crystal & system & method & remark & result \\
\hline
clean GaN(10-10) surface & surface N atom (bonded to 3 Ga; level with the surface's top heavy atom; one of 6 alike) & r2SCAN ΔSCF on r2SCAN+rVV10 geometries & its lab check passed, but had no case like this & N 1s CEBE (vs. vacuum, calibrated to one measured line) 400.98 eV; nitrogen 1s core-electron binding energy shift (ΔCEBE) from the same level in the substrate -0.81 eV; ΔBE_initial(N 1s) vs. substrate peak -0.92 eV; screening component of the substrate-referenced nitrogen 1s binding-energy shift 0.11 eV \\
hydroxylated α-Al2O3(0001), with 15.3 bridging OH per nm² & N atom (bonded to 2 C and Zr; accepting an H bond from O; one of 4 alike) of intact adsorbed Zr(NEtMe)4, coverage 0.73 per nm² & HSE06 ΔSCF on r2SCAN+rVV10 geometries & its lab check passed, but had no case like this & E_B(N 1s) (adsorbate-free surface E_vac = 0, calibrated to one experimental line) 401.90 eV \\
a-Si3N4 with 4.3 NH2/nm² and 4.3 NH/nm² & surface N atom (bonded to 3 Si, and to Zr of the adsorbate; 1.5 Å below the adsorbate-free surface's top heavy atom) beside intact adsorbed ZrCl4, coverage 0.86 × 10¹⁴ cm⁻² & HSE06 ΔSCF on r2SCAN+rVV10 geometries & its lab check passed, but had no case like this; one small patch, and a learned potential made the glass; the surface is metastable, as it has a lower form & E_B(N 1s) (adsorbate-free surface E_vac = 0, calibrated to one experimental line) 402.08 eV; nitrogen 1s core-electron binding energy shift (ΔCEBE) from the same level in the substrate 1.00 eV \\
TiN(001)/amorphous Al2O3/TiN(001) with an excess of 5.2 O atoms nm⁻² & added N atom (bonded to 1 N at 1.35 Å, 1 Al at 1.88 Å and 2 Ti at 1.96 to 2.05 Å; 1.0 Å outside the electrode's outer plane) at interstitial N (1.0 Å outside the electrode's outer plane) in a stack & LAK ΔSCF on r2SCAN geometries & atoms' shifts narrowly missed their lab check; one small model of the interface; the stack has a lower, rebuilt form; includes a wider rearrangement of the stack; atoms move off their sites & E_B(N 1s) relative to E_F, calibrated to one measured peak 397.45 eV; N 1s BE shift vs. the mean BE inside the defect-free electrode 0.21 eV \\
Ir(111), with a quarter layer of O in fcc hollows (2×2) & N atom (bonded to N and O) of intact adsorbed N2O, coverage 0.98 per nm² & RPBE ΔSCF on r2SCAN+rVV10 geometries & at best metastable, as a reacted form is lower & E_B(N 1s) (E_F = 0, calibrated to one experimental line) 402.74 eV \\
bare TiN(100) & surface N atom (bonded to 5 Ti, and to Mo of the adsorbate; level with the adsorbate-free surface's top heavy atom) beside intact adsorbed MoF6, coverage 0.86 per nm² & PBEsol ΔSCF on r2SCAN+rVV10 geometries & its lab check passed, but had no case like this & E_B(N 1s) (E_F = 0, calibrated to one experimental line) 397.51 eV; nitrogen 1s core-electron binding energy shift (ΔCEBE) from the same level in the substrate 0.08 eV \\
AlN(0001) with NH3 adsorbed on a quarter of the first-layer Al atoms and NH2 on all the others & surface N atom (bonded to 3 H and Al; donating an H bond to F, donating 2 H bonds to N; level with the adsorbate-free surface's top heavy atom) beside reacted XeF2 (split into Xe (with no bond to the surface), F (with no bond to the surface) and F (on Al)), coverage 1.00 × 10¹⁴ cm⁻² & PBEsol ΔSCF on r2SCAN+rVV10 geometries & its lab check passed, but had no case like this; the slab has an unscreened polarization field; the slab's own field lowers the top's lines by roughly 0.55 eV against the substrate's; other products may be lower & E_B(N 1s) (adsorbate-free surface E_vac = 0, calibrated to one experimental line) 403.94 eV; nitrogen 1s core-electron binding energy shift (ΔCEBE) from the same level in the substrate 3.10 eV \\
α-cristobalite SiO2 (101) with silanol number α_OH = 4.9 nm⁻² (single silanols) & N atom (in C12H30HfN3; bonded to 2 C and Hf; one of 3 alike) of the adsorbed product of the step O-H* + Hf(NEt2)4 → O-Hf(NEt2)3* + HNEt2, coverage 0.61 × 10¹⁴ cm⁻² & r2SCAN ΔSCF on r2SCAN+rVV10 geometries & its lab check passed, but had no case like this; the product may have lower forms & E_B(N 1s) (adsorbate-free surface E_vac = 0, calibrated to one experimental line) 402.75 eV \\